| formula | system | theory | remark | result |
|---|---|---|---|---|
| a free-standing (001) film of 6 cation layers cut from monoclinic (P21/c) ZrO2 | with 1 × (O replaced by NH) on each face per 27 Å² cell | HSE06 on r2SCAN+rVV10 geometries | not checked against measurements | surface formation energy (mean of both faces, relative to the crystal and free NH3 and H2O at 0 K) 2.1 J/m^2; E_rel w.r.t. bulk monoclinic P21/c, NH3(g) and H2O(g) at 0 K 595.8 meV per cation; formation energy per NH replacing one O of the pristine slab, using NH3 and producing H2O (negative if favorable) 1.102 eV |
| isolated slab of 6 cation layers cut parallel to the (-201) plane of β-Ga2O3 (space group C2/m) | indexed on a 12.2 × 3.0 × 5.8 Å cell, 2×1 cell, with 2 HCl taken up on each face per 45 Å² cell | LDA on r2SCAN+rVV10 geometries | not checked against measurements | surface formation energy (mean of both faces, relative to the crystal and free HCl at 0 K) -0.3 J/m^2; energy relative to the bulk β (C2/m) phase and free HCl at 0 K -73.2 meV per cation; reaction energy per HCl taken up by the bare film (negative if exothermic) -1.944 eV |
| slab model of the orthorhombic Pca21 HfO2 (001) surface (free-standing, 3 cation layers) | polar axis c, 1×2 cell, with 1 × (O²⁻ added on the positive face and O²⁻ taken off on the negative face) per 52 Å² cell | r2SCAN+rVV10 | not checked against measurements; it may have no barrier to the lower form; only metastable | surface formation energy (mean of both faces) 2.4 J/m^2; energy with respect to the bulk monoclinic (P21/c) phase 1339.9 meV per cation; surface charge-pair formation energy E_f with respect to the clean film (per pair, negative when favoured) -2.078 eV; relative energy (vs. this slab's lowest-energy structure found) 279 meV per cation; E_vac(P+ face) − E_vac(P− face) 0.76 eV; Δ(E_vac − E_VBM) relative to the bare film (bulk VBM, mean of the two faces) 0.60 eV |
| isolated MgO(100) slab of 9 cation planes built from the B1 (Fm-3m) phase | bare | LDA on r2SCAN+rVV10 geometries | not checked against measurements | surface formation energy (mean of both faces) 1.2 J/m^2; energy relative to the bulk rock salt (Fm-3m) phase 145.3 meV per cation; absolute vacuum-level difference between the two surfaces 0.00 eV |